First-principles data

* aqueous [Ni(HS)(H2O)5]⁺, octahedral, triplet; ligand, in any protonation state: sulfide: B3LYP-D4/C-PCM with no outer waters O–H bond length of the H with the most positive partial charge 0.972 angstrom, zero-point energy correction 346.3 kJ/mol, number of atoms coordinated to Ni 6
* monoanion [RuF4(OH)(H2O)]⁻ in water solution, octahedral triplet, two unpaired electrons: B3LYP-D4/C-PCM with no outer waters O–H bond length of the H with the most positive partial charge 0.973 angstrom, zero-point energy correction 122.5 kJ/mol, number of atoms coordinated to Ru 6